Simulation summary

Calculations on barium tetratitanate [Pmmn, orthorhombic] with r2SCAN meta-GGA yield an electric field gradient (EFG) V_zz at barium nuclei of -1.27 ×10²¹ V/m², a quadrupole asymmetry parameter for barium of 0.35, a Ba quadrupolar coupling magnitude of 7.24 MHz and a highest nuclear quadrupole resonance frequency of barium of 3.69 MHz. With r2SCAN meta-GGA, we obtain for BaMg3Au [Pm-3m] an electric field gradient (EFG) V_zz at barium nuclei of 0.00 ×10²¹ V/m², an electric field gradient (EFG) V_zz at magnesium nuclei of -3.55 ×10²¹ V/m², a quadrupole asymmetry parameter for magnesium of 0.00, a Mg quadrupolar coupling magnitude of 17.1 MHz, a highest nuclear quadrupole resonance frequency of magnesium of 5.12 MHz and an electric field gradient (EFG) V_zz at gold nuclei of 0.00 ×10²¹ V/m². With r2SCAN meta-GGA, we obtain for ordered Mg2.5Zn0.5N2 [Pmmn, orthorhombic] an electric field gradient (EFG) V_zz at zinc nuclei of -2.32 ×10²¹ V/m², a quadrupole asymmetry parameter for zinc of 0.85, a Zn quadrupolar coupling magnitude of 6.83 MHz and a highest nuclear quadrupole resonance frequency of zinc of 1.85 MHz. Calculations on UAu2Si2 [I4/mmm, tetragonal] with r2SCAN meta-GGA yield an electric field gradient (EFG) V_zz at silicon nuclei of 1.35 ×10²¹ V/m² and a quadrupole asymmetry parameter for silicon of 0.00.